An O atom (bonded to 1 In and 2 Ga; 3.49 Å from the defect) at interstitial H (charge -1; as a hydroxyl; nearest metals In at 2.6 Å, Zn at 2.6 Å, Ga at 2.7 Å, In at 2.7 Å and In at 2.7 Å) in amorphous InGaZnO4 was studied in HSE06 on r2SCAN geometries (remark: such values missed their lab check; a learned potential made the glass; metals trap two of the electrons, and in HSE06 such forms are almost never as stable as charge +1), where its quadrupole coupling C_Q of ¹⁷O equals -4.09 MHz.